DFT results

hcp Sr [P63/mmc]; PET-OMAD-S (machine-learned potential) (remark: without LO-TO splitting); highest zone-center phonon frequency 97 cm-1
ordered Ga<sub>0.6</sub>Al<sub>0.4</sub>As<sub>0.2</sub>Sb<sub>0.8</sub> [No. 160]; GGA-PBEsol (remark: without LO-TO splitting); highest zone-center phonon frequency 326 cm-1
ordered AgCl<sub>0.75</sub>Br<sub>0.25</sub> [No. 121], +1.5% [001] uniaxial strain; r²SCAN (remark: without LO-TO splitting); highest zone-center phonon frequency 197 cm-1
LiLuC [No. 216]; PET-OMAD-S+D3(BJ) (machine-learned potential) (remark: without LO-TO splitting); highest zone-center phonon frequency 476 cm-1
Rb<sub>2</sub>SCl<sub>4</sub>I<sub>2</sub> [No. 139]; GGA-PBEsol (remark: without LO-TO splitting); highest zone-center phonon frequency 298 cm-1
Sc<sub>2</sub>TiSiC [No. 123], constrained to the Sc<sub>2</sub>TiGaC lattice; GGA-PBEsol (remark: without LO-TO splitting); highest zone-center phonon frequency 617 cm-1
PdCuO<sub>2</sub> [No. 166]; r²SCAN (remark: without LO-TO splitting); highest zone-center phonon frequency 600 cm-1
SrHfO<sub>3</sub> [No. 63], constrained to the SrPtO<sub>3</sub> lattice; r²SCAN (remark: without LO-TO splitting); highest zone-center phonon frequency 832 cm-1